First-principles data

Nb$_{4}$GaB (niobium gallium boride) (Cmcm, #63) | DFT-r2SCAN | enthalpy of formation -0.37 eV/atom